HSEsol gives a neutral H_{i} center in trigonal AcCoOsO6 (P312) (27-atom simulation cell) a total spin moment per cell of 7 Bohr magnetons and a largest atomic spin magnetic moment of 1.609 Bohr magnetons.
PBEsol gives a Be_{Ge} center in orthorhombic Ga2GeO5 (Pnnm) (site fraction 1/4) a total spin moment per cell of 2 Bohr magnetons and a largest atomic spin magnetic moment of 0.647 Bohr magnetons.
BEEF-vdW predicts that Y substituting for Ca in CaC2N2S2 (C2/c) (12.5% Y) (remark: doubtful: the cell isn't fully relaxed) has a total spin moment per cell of 1 Bohr magnetons and a largest atomic spin magnetic moment of 0.309 Bohr magnetons.
HLE17 gives a P_{O} center in orthorhombic MgHOF (Pnma) (site fraction 1/8) a total spin moment per cell of 1 Bohr magnetons and a largest atomic spin magnetic moment of 0.446 Bohr magnetons.
r2SCAN+D3(BJ) predicts that a neutral v_{Ti} center in monoclinic CsTiTe2 (C2/c) (32-atom simulation cell) has a total spin moment per cell of 4 Bohr magnetons and a largest atomic spin magnetic moment of 0.964 Bohr magnetons.
PBEsol+D3 predicts that a Pb_{Al} center (site 2 of 3) in rhombohedral ordered Ga0.625Al0.375As (R3m) (site fraction 1/9) (remark: doubtful) has a total spin moment per cell of 0.000 Bohr magnetons and a largest atomic spin magnetic moment of 0.000 Bohr magnetons.
PBEsol gives a Ti_{Sc} center in rhombohedral ordered Sc0.4In0.4Al0.2N (R-3m) (site fraction 1/8) (remark: doubtful) a total spin moment per cell of 0.116 Bohr magnetons and a largest atomic spin magnetic moment of 0.056 Bohr magnetons.
TASK predicts that a Cr_{Nb} center in trigonal Ba3SrNb2O9 (P-3m1) (site fraction 1/4) has a total spin moment per cell of 1.01 Bohr magnetons and a largest atomic spin magnetic moment of 1.190 Bohr magnetons.
r2SCAN predicts that a Sb_{Ge} center (site 1 of 2) in orthorhombic ordered Zr0.5Ti0.5GeO4 (Cmm2) (site fraction 1/4) has a total spin moment per cell of 1 Bohr magnetons and a largest atomic spin magnetic moment of 0.488 Bohr magnetons.
HSE06 predicts that a Cl_{O} center in cubic Ra2FeTaO6 (Fm-3m) (site fraction 1/24) (remark: not the ground state) has a total spin moment per cell of 19 Bohr magnetons.
r2SCAN+D3(BJ) gives a Mg_{Na} center in trigonal CsNaPH (P3m1) (site fraction 1/9) a total spin moment per cell of 1 Bohr magnetons.
HSE06 gives a Zn_{Ga} center in tetragonal BaMnGa3 (P4/mmm) (site fraction 1/18) (remark: doubtful) a total spin moment per cell of 0.000 Bohr magnetons and a largest atomic spin magnetic moment of 3.228 Bohr magnetons.
r2SCAN gives a neutral Zr_{V} center in monoclinic ZrVO4F (C2/m) (28-atom simulation cell) a total spin moment per cell of 1 Bohr magnetons and a largest atomic spin magnetic moment of 0.411 Bohr magnetons.
r2SCAN predicts that a Sn_{Bi} center in tetragonal AgBiF4 (I41md) (site fraction 1/4) has a total spin moment per cell of 1 Bohr magnetons and a largest atomic spin magnetic moment of 0.205 Bohr magnetons.
r2SCAN+D4 predicts that a Ga_{C} center (site 3 of 4) in triclinic AgC4NH3I (P-1) (site fraction 1/16) has a total spin moment per cell of 1 Bohr magnetons and a largest atomic spin magnetic moment of 0.293 Bohr magnetons.
HSE06 predicts that a W_{Cu} center (site 1 of 2) in kesterite copper zinc tin selenide (I-4) (site fraction 1/8) (remark: doubtful) has a total spin moment per cell of 0.251 Bohr magnetons and a largest atomic spin magnetic moment of 0.013 Bohr magnetons.